Within r2SCAN on r2SCAN+rVV10 geometries, a freestanding HfO2 membrane with (001) faces and 6 cation layers, derived from the polar oIII polymorph (Pca2_1) (polar axis c, 1×2 cell, with 2 × (OH⁻ added on the positive face and H⁺ added on the negative face), doped with 1 Si for Hf per 52 Å² cell, dopants in the middle layers) (remark: not checked against measurements; sensitive to the arrangement of H; its sign can depend on which middle layer the dopants took) is found to have a Δ[E_vac(+P face) − E_vac(−P face)] on doping of 1.03 eV.
a freestanding ZrO2 membrane with (001) faces and 6 cation layers, derived from the polar oIII polymorph (Pca2_1) (polar axis c, 1×2 cell, with 2 × (OH⁻ added on the positive face and H⁺ added on the negative face), doped with 1 Si for Zr per 53 Å² cell, dopants in the middle layers) was studied in r2SCAN+rVV10 (remark: not checked against measurements; sensitive to the arrangement of H; its sign can depend on which middle layer the dopants took), where its Δ[E_vac(+P face) − E_vac(−P face)] on doping equals 0.95 eV.
a free-standing (001) film of 6 cation layers cut from polar orthorhombic (Pca21) HfO2 (polar axis c, 1×2 cell, with 2 × (OH⁻ added on the positive face and H⁺ added on the negative face), doped with 1 Zr for Hf per 52 Å² cell, dopants in the outermost cation layer at the polarization's positive face) was studied in r2SCAN on r2SCAN+rVV10 geometries (remark: not checked against measurements; sensitive to the arrangement of H), where its Δ[E_vac(+P face) − E_vac(−P face)] on doping equals 0.02 eV.
Within LDA on r2SCAN+rVV10 geometries, a freestanding HfO2 membrane with (001) faces and 6 cation layers, derived from the polar oIII polymorph (Pca2_1) (polar axis c, 1×2 cell, with 2 × (OH⁻ added on the positive face and H⁺ added on the negative face), doped with 2 Sm for Hf and 1 O vacancy per 52 Å² cell, dopants in the outermost cation layer at the polarization's positive face) (remark: not checked against measurements; includes a lasting rearrangement of the host; sensitive to the arrangement of H) is found to have a Δ[E_vac(+P face) − E_vac(−P face)] on doping of -0.34 eV.
a freestanding HfO2 membrane with (001) faces and 6 cation layers, derived from the polar oIII polymorph (Pca2_1) (polar axis c, 1×2 cell, with 2 × (OH⁻ added on the positive face and H⁺ added on the negative face), doped with 1 Ce for Hf per 52 Å² cell, dopants in the outermost cation layer at the polarization's positive face) was studied in r2SCAN on r2SCAN+rVV10 geometries (remark: not checked against measurements; sensitive to the arrangement of H), where its Δ[E_vac(+P face) − E_vac(−P face)] on doping equals 0.02 eV.
a freestanding HfO2 membrane with (001) faces and 6 cation layers, derived from the polar oIII polymorph (Pca2_1) (polar axis c, 1×2 cell, with 2 × (OH⁻ added on the positive face and H⁺ added on the negative face), doped with 1 La for Hf and 1 F for O per 52 Å² cell, dopants in the middle layers) was studied in r2SCAN on r2SCAN+rVV10 geometries (remark: not checked against measurements; sensitive to the arrangement of H; its sign can depend on which middle layer the dopants took), where its Δ[E_vac(+P face) − E_vac(−P face)] on doping equals -1.12 eV.
Within LDA on r2SCAN+rVV10 geometries, a freestanding Hf0.5Zr0.5O2 membrane with (001) faces and 6 cation layers, derived from the polar oIII polymorph (Pca2_1) (polar axis c, Hf and Zr in alternate planes, 1×2 cell, with 2 × (OH⁻ added on the positive face and H⁺ added on the negative face), doped with 1 La for Hf and 1 interstitial H per 53 Å² cell, dopants in the outermost cation layer at the polarization's negative face) (remark: not checked against measurements; sensitive to the arrangement of H) is found to have a Δ[E_vac(+P face) − E_vac(−P face)] on doping of 0.48 eV.
a freestanding ZrO2 membrane with (001) faces and 6 cation layers, derived from the polar oIII polymorph (Pca2_1) (polar axis c, 1×2 cell, with 2 × (OH⁻ added on the positive face and H⁺ added on the negative face), doped with 1 Ge for Zr per 53 Å² cell, dopants in the outermost cation layer at the polarization's negative face) was studied in r2SCAN on r2SCAN+rVV10 geometries (remark: not checked against measurements; sensitive to the arrangement of H), where its Δ[E_vac(+P face) − E_vac(−P face)] on doping equals -0.98 eV.
a freestanding HfO2 membrane with (001) faces and 6 cation layers, derived from the polar oIII polymorph (Pca2_1) (polar axis c, 1×2 cell, with 2 × (OH⁻ added on the positive face and H⁺ added on the negative face), doped with 1 Nb for Hf and 1 N for O per 52 Å² cell, dopants in the outermost cation layer at the polarization's positive face) was studied in r2SCAN on r2SCAN+rVV10 geometries (remark: not checked against measurements; includes a lasting rearrangement of the host; sensitive to the arrangement of H), where its Δ[E_vac(+P face) − E_vac(−P face)] on doping equals -0.56 eV.
Within PBEsol on r2SCAN+rVV10 geometries, a free-standing (001) film of 6 cation layers cut from polar orthorhombic (Pca21) Hf0.5Zr0.5O2 (polar axis c, Hf and Zr in alternate planes, 1×2 cell, with 2 × (OH⁻ added on the positive face and H⁺ added on the negative face), doped with 1 Ti for Hf per 53 Å² cell, dopants in the outermost cation layer at the polarization's negative face) (remark: not checked against measurements; sensitive to the arrangement of H) is found to have a Δ[E_vac(+P face) − E_vac(−P face)] on doping of -1.26 eV.
a freestanding HfO2 membrane with (001) faces and 6 cation layers, derived from the polar oIII polymorph (Pca2_1) (polar axis c, 1×2 cell, with 2 × (OH⁻ added on the positive face and H⁺ added on the negative face), doped with 2 Lu for Hf and 1 O vacancy per 52 Å² cell, dopants in the middle layers) was studied in PBEsol on r2SCAN+rVV10 geometries (remark: not checked against measurements; sensitive to the arrangement of H; its sign can depend on which middle layer the dopants took), where its Δ[E_vac(+P face) − E_vac(−P face)] on doping equals -1.39 eV.